{"formula": "W₂ZnCdO₈", "sg": "P2", "xc": "GGA-PBEsol", "shortest distance from O to its first shell of neighbours [Å]": 1.798, "longest distance from O to its first shell of neighbours [Å]": 2.425}